Simulation summary

| Formula | Case | Method | Remark | Electron Schottky barrier height at the metal/oxide interface [eV] |
|---|---|---|---|---|
| a stack of amorphous HfO2 between Ti3AlC(001) electrodes | interface 1 | PBEsol | one small model of the interface; the same calculation in HSE06 failed its lab check | 0.75 |
| a stack of amorphous Al2O3 between Mo(110) electrodes with 6.2 more O per nm² | interface 1 | PBEsol | one small model of the interface; the same calculation in HSE06 failed its lab check | 1.01 |